DFT results

DFT-r2SCAN gives the (001) facet of Fe14CoGe [Cmmm, No. 65] a surface energy of 2.2 J m-2.

DFT-r2SCAN gives the (21-30) surface of Mn6InSb [P-6m2] a surface energy of 1.0 J m-2.

DFT-r2SCAN gives the (111) facet of NaV4S8 [Cm, No. 8] a surface energy of 0.2 J m-2.

DFT-r2SCAN gives the (210) facet of MgAlNbWN4 [Pbcm, No. 57] a surface energy of 2.5 J m-2.

DFT-r2SCAN gives the (10-11) facet of FeIr2B [P63/mmc, No. 194] a surface energy of 2.2 J m-2.

DFT-r2SCAN predicts that the (0001) surface of MnNi3Al4 [R-3m] has a surface energy of 1.5 J m-2.

DFT-r2SCAN predicts that the (120) surface of CuNiO3 [Cmmm] (remark: perhaps lowered by a distortion) has a surface energy of 1.2 J m-2.

DFT-r2SCAN gives the (10-13) surface of Co2TiIn [P63/mmc] a surface energy of 1.7 J m-2.

r²SCAN+U predicts that the (20-1) facet of Mn2IF3 [C2, No. 5] has a surface energy of 0.1 J m-2.

DFT-r2SCAN gives the (331) facet of Pd7Te [Fm-3m, No. 225] a surface energy of 1.4 J m-2.

DFT-r2SCAN predicts that the (110) facet of MnMoN [Pmn21, No. 31] has a surface energy of 1.8 J m-2.

DFT-r2SCAN gives the (100) facet of Fe2MnSn [Cmcm, No. 63] a surface energy of 1.4 J m-2.